Simulation summary

Compound  Space group  Case  Method  Computed smallest direct gap [eV]  experiment
rock-salt BaS  -  at 2 GPa  HSE06  3.260  BaS (NaCl type, Fm-3m) at ambient pressure: smallest direct gap = 3.94 eV (single crystal, 2 K, direct gap at X point)
Al2GaAs3  No. 119  -  HSE06@PBE  2.020  -
ScGe2SbTe5  No. 156  -3% biaxial strain in the (0001) plane  HSE06  0.626  -
SiGe3C4  P-43m  -3% biaxial strain in the (111) plane  GGA-PBEsol  1.469  -
Ba2PbTiO6  Fm-3m  -  PBE0  3.720  -
AlGa2As3  No. 44  +2% biaxial strain in the (001) plane  GGA-PBEsol  0.612  -
NbLiCl6  -  freestanding sheet  HSE06@PBE  3.866  -
Ga2InBN4  No. 6  -  HSE06@PBE  2.323  -